Simulation summary

[GGA-PBEsol] ordered Cd0.6Hg0.4Se [No. 119]: formation enthalpy = -0.41 eV atom⁻¹
[GGA-PBE] WC-type vanadium(III) nitride [No. 187]: formation enthalpy = -1.12 eV atom⁻¹ [expt.: VN (face centred cubic, Fm-3m): formation enthalpy = -218 kJ/mol, or -1.13 eV/atom]
[SevenNet-l3i5 (machine-learned potential)] Ca3La3Pb2 [No. 166]: formation enthalpy = -0.39 eV atom⁻¹
[GGA-PBE] La4Sc3InO12 [P-1] (remark: doubtful: it includes the strain energy of another functional's geometry): formation enthalpy = -3.26 eV atom⁻¹